{"compound": "Zr2TiNb6", "space_group": "#69", "system": "external pressure of 9 GPa", "method": "DFT (r2SCAN)", "volume [A^3/atom]": 18}
{"compound": "3R-tungsten disulfide", "system": "+4.5% equibiaxial strain in (0001), other strain components zero", "experiment": "unstrained WS2 (3R, R3m): optical gap = 2.07 eV", "method": "GFN1-xTB (tight binding)", "remark": "doubtful: it relaxed to a cell whose proportions differ from the given one's by over 8%", "calculated Eg [eV]": 0.9}
{"compound": "Cd3Pt4Ga", "space_group": "I4/mmm", "method": "DFT (PBEsol)", "compression modulus [GPa]": 176}
{"compound": "MgZr2C", "space_group": "R3m", "method": "DFT (PBEsol)", "second-order elastic constant C13 [GPa]": 34.29, "second-order elastic constant C33 [GPa]": 152.5, "second-order elastic constant C44 [GPa]": 3.89, "ħω_p (directional average) [eV]": 3.256, "Drude ħω_p (ab-plane component) [eV]": 3.601, "ωp ∥ c [eV]": 2.421}
{"compound": "Na2MgSiTe4", "space_group": "#121", "method": "hybrid DFT (HSE06)", "lowest q = 0 optical phonon frequency ν_opt (minus sign if imaginary) [cm-1]": 52.80}
{"compound": "Cs4Na2Li2TeSe3", "space_group": "#42", "method": "B3LYP", "volume [A^3/atom]": 35}
{"compound": "BAl3P3Sb", "space_group": "#25", "method": "DFT (PBEsol)", "E_f [eV atom⁻¹]": -0.1}
{"compound": "rhombohedral aluminum carbide", "method": "DFT (r2SCAN)", "lowest q = 0 optical phonon frequency ν_opt (minus sign if imaginary) [cm-1]": 179.5}